Task: estimate the r2SCAN result for AgZn6Al3 [P-3m1].
Answer: real relative permittivity (n² − k²) at 633 nm -38 and ε$_2$ at 633 nm 27

Q: What does r2SCAN give for Ti$_3$Sn [I4/mmm]?
A: The real relative permittivity (n² − k²) at 633 nm is 0.59 and the ε$_2$ at 633 nm is 24.